At the r²SCAN+rVV10 level, a regular Si-O bond near the interface of orthorhombic Hf0.5Zr0.5O2(100) on amorphous SiO2 (0.6 Å into the amorphous SiO2 from interface 1, total charge 0, reaction: among the atoms of Si-O + H2O, a step that breaks Hf-O, Hf-O and O-H and forms Hf-O and O-H) (remark: one path at one site in one model; a more direct path may be much lower; not checked against measurements) shows an ETS − E(site⁰) − E(H₂O, gas) of 0.57 eV.
According to PBE0-D3(BJ)//ωB97X-D3(BJ), fragmentation of a free AgO molecule into Ag⁺ + O⁻ by inelastic electron scattering (remark: not checked against measurements) has a thermochemical threshold at 0 K of 8.18 eV.
At the ωB97M-V//ωB97X-D3(BJ) level, gaseous GeHI2⁺ (cation of: diiodogermyl radical) shows a lowest-energy spin multiplicity of 1.
According to harmonic transition-state theory on r²SCAN+rVV10//rev-vdW-DF2, the reaction CH3C(CH)C(CH2)CH2* → CH3C(C)C(CH2)CH2* + H* on Ru(10-15) (remark: the same calculation in rev-vdW-DF2 missed its lab check on barriers) has a 200 °C forward rate constant, log10(k/s⁻¹) of 13.0, a 300 °C forward rate constant, log10(k/s⁻¹) of 13.1, a 400 °C forward rate constant, log10(k/s⁻¹) of 13.1 and a lg(k_rev/s⁻¹) at 300 °C, site-normalised, unit coverages of 5.2.
According to r²SCAN-D4//ωB97X-D3(BJ), the metathesis reaction RhCl(PF₃)₂ + Al(CH₃)₃ → Rh(CH₃)(PF₃)₂ + Al(CH₃)₂Cl in the gas phase (remark: not checked against measurements) has a relative enthalpy ΔH of the singlet TS in step 1 of 2 at 298 K (separated reactants as zero) of -140.8 kJ mol⁻¹.
At the r²SCAN+rVV10 level, GeCl4 adsorbed on Si(100)-(2×1), with one Cl on each dimer atom (coverage 0.85 per nm², intact) shows a shortest non-bonded adsorbate Cl to surface Cl distance of 3.54 Å and a largest adsorption-induced change in Ge-Cl bond length of 0.004 Å.
At the r²SCAN on rescaled PBEsol geometries level, a substrate-free layer, 1.8 nm thick, parallel to the (111) plane of Co (Fm3̄m) (9-layer slab) (remark: this method missed its lab check on elements' work functions) shows an electron work function of 5.08 eV.
According to ωB97M-V//PBE0-D3(BJ), the gas-phase reaction MoCl5(OMe) → MoCl5 + OMe (remark: not checked against measurements; unsure, as CCSD(T) disagrees) has a BDE_298 of 157.8 kJ mol⁻¹, a reaction Gibbs energy, ΔrG, at T = 298 K and p = 1 bar of 106 kJ mol⁻¹, a reaction Gibbs energy, ΔrG, at T = 500 K and p = 1 bar of 71 kJ mol⁻¹ and a reaction Gibbs energy, ΔrG, at T = 700 K and p = 1 bar of 36 kJ mol⁻¹.
At the ωB97M-V//ωB97X-D3(BJ) level, the gas-phase dissociation PH2(CF3)⁺ → PH2 + CF3⁺ (remark: not checked against measurements) shows a ΔE of dissociation at 0 K of 1.81 eV.
At the LDA level, zinc blende Al0.75Sc0.25N with Ga on 33.3% of the cation sites (stress-free, one quasi-random Al20Ga16Sc12N48 cell) shows a cell length a of 4.495 Å.
At the r²SCAN+rVV10//rev-vdW-DF2 level, CO adlayer/TiSi(210) (Si-terminated, b < c < a) (cell cross-section 0.97 nm^2) (remark: not checked against measurements; at best metastable in rev-vdW-DF2; a forced packing, past saturation) shows an E_ads per adsorbate at 16.4 nm⁻² (average, negative = bound) of -0.55 eV.
At the LAK on r²SCAN geometries level, 4H-SiC (P63mc) with P on 1.56% of the Si sites (7.6×10²⁰ cm⁻³) (periodic array of neutral dopants, site beside 4 C (quasi-cubic), at the undoped r2SCAN lattice, site symmetry 3m, no spin-orbit coupling) (remark: the same calculation in HSE06 missed its lab check; another form is close in energy, and other methods may prefer it) shows a m*e,opt of the undoped host in the RBA at matched carrier density of 0.433 m_e and an unscreened ħω_p (undoped host, rigid bands, same electron concentration) of 1.55 eV.
According to GGA-PBEsol, vacancy-assisted diffusion of substitutional Al on Rh sites in Rh (path: the lowest for long-range travel) (remark: a rival form or path lies close; this method missed its lab check) has a lowest eigenvalue of the saddle-point elastic dipole tensor relative to the orientation-averaged ground state (positive for lattice expansion) of -0.3 eV, an intermediate principal value of the saddle-point elastic dipole tensor relative to the orientation-averaged ground state (positive = expansive) of -0.2 eV and a max. principal value of the migration dipole tensor, transition state minus orientational average of the ground state (> 0 for expansion) of 11.2 eV.
At the HSE06 on r²SCAN geometries level, an O atom (bonded to 1 In and 3 Zn; 2.73 Å from the defect) at interstitial H (charge -1; as H on metal; nearest metals Zn at 1.6 Å, Zn at 1.7 Å, Zn at 2.7 Å, Zn at 2.7 Å and Zn at 2.8 Å) in In-Zn-O in the amorphous phase (In:Zn at. ratio 1:5) (remark: such values missed their lab check; a learned potential made the glass; usually not the lowest form at this charge) shows a C_Q(¹⁷O) of -1.74 MHz.
At the ωB97M-V/SMD//B3LYP-D4 with no outer waters level, the aqueous complexation reaction [Ni(H₂O)₆]2+ + C₃H₄N₂ = [Ni(C₃H₄N₂)(H₂O)₅]2+ + H₂O (ligand, in any protonation state: pyrazole) (remark: this method missed its lab check; the method's mean absolute error on like measurements is 8.1 log units) shows a lg K for complex formation at 25 °C of 3.5 and a standard reaction Gibbs energy at 25 °C of -19.9 kJ mol⁻¹.
According to PBEsol + non-self-consistent spin-orbit coupling on rescaled r²SCAN geometries, a substrate-free layer, 1.36 nm thick, parallel to the (110) plane of Ir (Fm3̄m) (10 monolayers, 300 K, transport along [001]) (remark: not checked against measurements) has a ballistic conductance per unit width for a Fermi level shift of -0.2 eV of 16.3 G₀/nm, a ballistic conductance per unit width for a Fermi level shift of -0.1 eV of 17.5 G₀/nm, a ballistic conductance per unit width for a Fermi level shift of +0.1 eV of 18.3 G₀/nm and a ballistic conductance per unit width for a Fermi level shift of +0.2 eV of 18.2 G₀/nm.
At the r²SCAN on r²SCAN+rVV10 geometries level, the reaction P-O + HCl → P-Cl + H-O of one molecule with one P-O bond in phosphosilicate glass (P/Si molar ratio 0.125, simulated as Si₃₂P₄O₇₄) (one scissile bond of 1.6 Å selected for a low-lying transition state, with 4 O around the target P and 2 P around the leaving O, whose other bond is at 133° to it) (remark: the same calculation in r2SCAN+rVV10 missed its lab check on reaction energies; the glass is a bond-switching model) shows a ΔE_rxn (vs. free molecule + empty glass, negative = favourable) of 1.08 eV.
At the r²SCAN ΔSCF on HSE06 geometries level, a Si atom (bonded to 4 Si at 2.35 to 2.44 Å; 1.4 Å from the defect's centre; 0.8 Å into the Si from the interface) at an O vacancy (charge 0; 0.2 Å into the amorphous SiO2 from the interface) in a stack of SiO₂/Si(110) stack (remark: atoms' shifts narrowly missed their lab check; one small model of the interface; the frozen core made Si's shifts 12% too large in test molecules) shows a Si 2p binding energy minus its mean over interior atoms of the silicon without the defect of 0.06 eV.
According to HSE06-D3(BJ)//r²SCAN+rVV10, the reaction Cu(en)* + 2 Cl* → Cu vacancy + CuCl2(en)(g) (en = ethylenediamine) at a top Cu atom (originally bonded to 4 Cl) on CuCl₂ (001) surface (1.67 nm^2 surface supercell) (remark: not checked against measurements; a lower magnetic state may exist; its electronic state is in doubt) has an energy required for desorption of the etch product of 2.68 eV.
According to r²SCAN+rVV10//rev-vdW-DF2, an adlayer of HfCp on Si-terminated HfSi(210) (axes b < c < a) (cell cross-section 1.07 nm^2) (remark: not checked against measurements; a forced packing, past saturation) has an integral formation energy per adsorbate at 5.6 nm⁻², Hf(s)/CH₄(g)/H₂(g) references of 5.98 eV.
According to HISS, normal Si-O bond near the interface of a-SiO₂ on a-InGaZnO₄ (0.4 Å into the amorphous InGaZnO4 from interface 1, total charge 0, reaction: among the atoms of Si-O + a free H atom, a step that breaks In-O, In-O and Zn-O and forms In-O, Zn-O, Zn-O and O-H) (remark: one path at one site in one model; not checked against measurements) has an energy of the initial state relative to the neutral site alone and a free H atom of 0.49 eV.
According to HISS, one Cl atom replacing one O atom in amorphous In-Ga-Zn oxide (In:Ga:Zn atomic ratio 1:3:2) (n-type limit (EF at the CBM), chemical potentials set by ½Cl₂ and ½O₂, original first shell of the O site: Ga at 1.89 Å, Zn at 1.99, 1.99 and 2.00 Å) (remark: a learned potential made the glass; not checked against measurements; one site in one model; includes a lasting rearrangement of the glass) has an E_form, charge state +1 of 2.57 eV.
At the PBE0-D3(BJ)/SMD//B3LYP-D4 with 12 explicit outer waters level, the aqueous equilibrium [Zn(C4H5O6)(H2O)4]⁺ + H2O ⇌ [Zn(C4H4O6)(H2O)5] + H⁺ (ligand, in any protonation state: L-tartrate) (remark: the same calculation in ωB97M-V/SMD missed its lab check; the method's mean absolute error on like measurements is 2.2 log units) shows an ionisation constant pKa at 25 °C of 2.5.
At the RPBE//rev-vdW-DF2 level, H atom transfer from adsorbed CH₂CC to the Al-terminated θ-CuAl₂(001) surface, leaving CHCC* (remark: the surface itself rearranges) shows a forward activation barrier from the adsorbed reactant of 1.52 eV.
At the CCSD(T)//ωB97X-D3(BJ) level, dissociative electron attachment to gas-phase Al(GeH₃)Cl₂ producing AlCl₂⁻ and GeH₃ (remark: not checked against measurements) shows a thermochemical threshold at 0 K of 0.64 eV.
According to r²SCAN+rVV10, one Kr atom in porous OSG (SiCOH) with CH3/Si = 2/3 (Si₂₇C₁₈O₄₅H₅₄ cell) (at the limiting aperture of a single model cell, centered 2.56 Å from the closest atom of the undeformed glass, with a nearest contact of 2.92 Å from diffusant Kr to network H) (remark: the glass is a bond-switching model) has a length of the diffusive jump over the energy barrier of 6.0 Å, a largest net host-atom displacement for the hop across the barrier of 0.1 Å, an activation energy for that single hop out of the shallower well (coarser computational settings) of 0.06 eV and a migration energy Em for that individual jump from its deeper side, computed with coarser settings of 0.14 eV.
At the LC-ωPBE-D3(BJ)/SMD//B3LYP-D4 level, the wet-etch step in which aqueous HF₂⁻ cleaves the Si-Si bond of SiH₂-SiH₂ in the SiH₂(SiH₂)₃ ring representing amorphous silicon (3 additional explicit water molecules, 1 M etchant, associative mechanism) (remark: this method missed its lab check) shows a Gibbs free energy of association of the separated reactants into the reactant complex at 25 °C of 25.3 kJ mol⁻¹, a free energy of the Si–F bond-forming transition state TS1 relative to the isolated reactants at 25 °C of 62.3 kJ mol⁻¹, a G(first intermediate, adduct) − G(separated reactants) at 25 °C of 55.9 kJ mol⁻¹, a ΔG‡ of TS2 (Si–Si scission, 25 °C) measured from the separated reactants of 71.8 kJ mol⁻¹, a relative Gibbs energy ΔG of INT2 (bond cleaved, incoming group bound to the central atom, 25 °C, separated reactants as zero) of 59.8 kJ mol⁻¹ and a ΔG of the product complex vs. separated reactants (25 °C) of -103.6 kJ mol⁻¹.
According to r²SCAN + Landauer transport, interstitial H at the asymmetric 52.2° grain boundary (3 -4 0)/(2 -11 10) (Σ75) in bcc Mo (site ranked 107 of 210 from the most stable by a learned potential, 0.67 solute atoms per nm²) (remark: this method missed its lab check on pure metals' clean boundaries) has a solute-induced increase in specific grain boundary resistance of 0.013 fΩ m², a resistance–area product (RA) of 0.957 fΩ m², a R̄ (incident from (3 4̄ 0) grain) of 53.4 %, a R̄ (incident from (2 1̄1 10) grain) of 52.6 % and a Landauer G/A of 0.5536 ×10¹⁵ S/m².
According to ωB97M-V//ωB97X-D3(BJ), dissociative electron attachment to gas-phase Se(SH) giving Se⁻ + SH (remark: not checked against measurements) has a thermochemical threshold at 0 K of 0.70 eV.
At the r²SCAN ΔSCF on HSE06 geometries level, a Ga atom (bonded to 1 O at 1.81 Å and 3 N at 1.96 to 1.99 Å; 0.6 Å into the GaN from the interface) in a stack of SiO₂/GaN(11̄00) stack (remark: atoms' shifts narrowly missed their lab check; one small model of the interface) shows a Ga 2p chemical shift from the average binding energy in the bulk-like region of the GaN of 0.18 eV.
According to r²SCAN, a Zn atom (bonded to 4 O; 3.73 Å from the defect) at an O vacancy holding two H (charge +2; as one H on metal and a hydroxyl; the missing O was bonded to 3 In and 1 Zn; nearest metals In at 2.0 Å, In at 2.5 Å, In at 2.6 Å, Zn at 2.6 Å and In at 3.6 Å) in a-InGaZnO (In:Ga:Zn = 5:1:3) (remark: not checked against measurements; a learned potential made the glass; without the cell's charged background, about 0.2 eV higher per unit of positive charge; with the core hole its sign may differ) has a ΔEB(Zn 1s, initial state) with respect to the pristine-film Zn average of -0.07 eV and an initial-state ΔBE(Zn 1s) vs. the same atom without the defect of 0.11 eV.
At the harmonic transition-state theory on r²SCAN+rVV10//rev-vdW-DF2 level, the reaction cyclo[CH(SiI)CHCHCHCH]* → cyclo[CH(Si)CHCHCHCH]* + I* on Si-terminated NbSi2(10-12) (remark: the same calculation in rev-vdW-DF2 missed its lab check on barriers) shows a 200 °C forward rate constant, log10(k/s⁻¹) of 8.9, a 300 °C forward rate constant, log10(k/s⁻¹) of 10.0, a 400 °C forward rate constant, log10(k/s⁻¹) of 10.7 and a lg(k_rev/s⁻¹) at 300 °C, site-normalised, unit coverages of 2.7.